Calculated properties

compound & space group & theory & result & measured \\
\hline
LiPd2Al4 & R-3m & DFT (r2SCAN) & wavelength at the reflectance minimum 500 nm; reflectivity at the dip 21 % & - \\
AuLa$_2$Pd & P2$_1$/m, no. 11 & DFT (r2SCAN) & C11 82.6 GPa; C12 70.9 GPa; C13 60.4 GPa; C22 85.7 GPa; C23 57.5 GPa; C33 82.9 GPa & - \\
Pd2RuTe2 & Ibam & DFT (r2SCAN) & volume per atom 19.5 Å3/atom & - \\
MgNb3Co8 & P3m1 & DFT (r2SCAN) & number of 4d electrons per niobium atom in filled states 4.5; occupied Nb 4d band centre relative to E$_F$ -2.36 eV; number of 3d electrons per cobalt atom in filled states 7.7; occupied Co 3d band centre relative to E$_F$ -2.79 eV & - \\
BiMg30MnO32 & P4/mmm & r2SCAN+U & Mn NQCC (absolute value) 16.8 MHz; highest nuclear quadrupole resonance frequency of manganese 5.03 MHz & - \\
As$_3$CaPd$_4$Sr$_2$ & P$\bar{4}$m2, no. 115 & DFT (r2SCAN) & Drude plasma energy ħΩ_p 2.81 eV; RMS Fermi velocity 3.76 ×10⁵ m/s; ρ$_0$ × λ 24.5 ×10⁻¹⁶ Ω m²; minimum plasma energy ħω_p 2.76 eV; maximum Drude plasma frequency 2.84 eV; resistivity–mean free path product along the best axis 21.8 ×10⁻¹⁶ Ω m² & - \\
F$_3$Pd & P321, no. 150 & DFT (r2SCAN) & spontaneous magnetization 0.068 T; spin polarisation P(E$_F$) -100 % & F3Pd (LiSbF6 type, R-3): saturation moment per atom 0.225 μB (4.2 K, magnetization vs 1/H) \\
PdRhSe$_4$Ti & Cm, no. 8 & DFT (r2SCAN) & volume-normalized absorption cross section of a small nanosphere in water (400–700 nm) 18 μm²/μm³; volume-normalized absorption cross section of a small nanosphere in water (700–1350 nm) 5.3 μm²/μm³ & - \\
Cu$_4$O$_{10}$Se$_3$ & P$\bar{1}$, no. 2 & DFT (r2SCAN) & Pugh's ratio B/G 1.95; speed of longitudinal sound waves 3.71 km/s; speed of sound (transverse waves) 2.05 km/s; mean sound speed 2.28 km/s; characteristic Debye temperature Θ 280 K; glass limit of κ$_{lat}$ 0.74 W/(m·K) & - \\
CoLa$_2$O$_6$Pd & R$\bar{3}$, no. 148 & hybrid DFT (HSE06) & maximum absolute local magnetic moment on Co (atomic-sphere integration) 2.53 μB & - \\
Al$_2$Cl$_8$CsTl & R$\bar{3}$, no. 148 & r2SCAN+rVV10 & calculated E$_g$^dir (with SOC) 4.86 eV & - \\
RuSn$_2$Y$_6$ & P$\bar{6}$2m, no. 189 & DFT (r2SCAN) & Y 4d contribution to N(E$_F$) in states per eV per Y atom 0.48; Ru 4d contribution to N(E$_F$) in states per eV per Ru atom 0.31; Sn 5s contribution to N(E$_F$) in states per eV per Sn atom 0.009; Sn 5p contribution to N(E$_F$) in states per eV per Sn atom 0.11 & - \\